At the r2SCAN+rVV10 level, the reaction Ga-O + H2S → Ga-SH + H-O of one molecule with one Ga-O bond in a-Ga2O3 (for one 1.88 Å Ga–O linkage taken as typical, its attacked Ga starting with 4 bonds to O and its outgoing O with 3 to Ga at 123° and 136° to the linkage, once the molecule has reacted) (remark: a learned potential made the glass; other bonds change too; the molecule falls apart with no barrier) shows a Bader charge on the attacked Ga atom of 1.83 e, a Bader charge on the leaving O atom of -1.32 e, a Bader charge on the S atom of the molecule of -0.38 e and a net atomic charge of the transferred H from Bader analysis of 0.64 e.
According to r2SCAN+rVV10, the reaction Ga-O + HBr → Ga-Br + H-O of one molecule with one Ga-O bond in a-InGaZnO4 (at one 1.91 Å bond picked for a low product, with the attacked Ga bonded to 5 O, and the leaving O to 3 Ga at angles of 125° and 131° to the bond, before the molecule comes) (remark: a learned potential made the glass) has a Bader charge on the attacked Ga atom of 1.95 e and a Bader charge on the leaving O atom of -1.31 e.